DFT results

Compound	Space group	System	Theory	Remark	Result	lab value
HfNbN2 (11-20) surface	P-6m2	film thickness 6.1 Å	DFT (PBE)	-	near-Fermi-level density of states (DOS, window half-width ≈ 0.2 eV) 0.492 states/eV per atom	-
GaAl2P3	I-4m2	-	r²SCAN+D3(BJ)	doubtful: it includes the strain energy of another functional's geometry	formation energy per atom -0.65 eV/atom	-
CaPt3O4	Pm-3n	V_O^{0} defect, 32-atom supercell, referenced to the pure elements	MACE-MPA-0 (machine-learned potential)	-	formation energy E_f 2.56 eV	-
InGaSb2 (11-20) surface	P3m1	film thickness 8.9 Å	PET-OMAD-S (machine-learned potential)	-	surface energy 0.39 J/m²	-
C	C2/m	neutral C vacancy (site 2 of 2), 36-atom cell	B3LYP	doubtful: the moment doesn't fit the electron count, so bands are partly filled on this k-mesh	calculated E_gap (HOMO-LUMO) 0.000 eV; net spin magnetisation per cell 1 μB; highest spin magnetic moment among all atomic sites 0.165 μB	-
yttrium niobate (YNbO4)	P2/c	Ca_Y defect, 1 in every 4 substituted	DFT (PBEsol)	-	length of lattice vector a 5.087 Å; length of lattice vector b 5.417 Å; cell parameter along the c axis 5.303 Å; mean distance between the dopant and its 8 nearest neighbours 2.410 Å; relative change in mean atomic volume 0.905 %	-
WMo	Cmmm	(010) surface, 4.5 Å film	PBE+rVV10L	-	work function φ 4.60 eV	-
GaAlN2 (11-20) surface	P3m1	film thickness 6.3 Å	DFT-LDA	doubtful: it includes the strain energy of another functional's geometry	surface energy 2.24 J/m²	-
wurtzite GaSb	P63mc	(11-20) surface, 10.8 Å film	PBEsol+D3	-	ionization potential (IP) 4.63 eV	GaSb (F-43m): ionisation energy 4.76 eV
PbCd5SeS4Te	Cm	-	PET-OMat-S+D3(BJ) (machine-learned potential)	-	highest Γ-point phonon frequency of the simulation cell 298.6 cm-1; mixing enthalpy with respect to Cm PbCd5Se5Te and Cm PbCd5S5Te 2.175 meV atom⁻¹	-
Al4P2AsSb (11-20) surface	R3m	film thickness 6.0 Å	r²SCAN+rVV10	-	electron affinity 5.01 eV	-
fcc aluminum (001) surface	-	film thickness 6.0 Å	PET-OMat-S (machine-learned potential)	-	surface energy 0.92 J/m²	Al (fcc, Fm-3m): mean surface energy 1.169 J/m² (polycrystal, ultrasonic measurement)